With PBEsol, we obtain for substitutional Se on the P site (Se_P) in Sc2HfP2 in P4/mbm (1 in 16) a density of states within about 0.4 eV of the Fermi level of 0.685 states/eV per atom.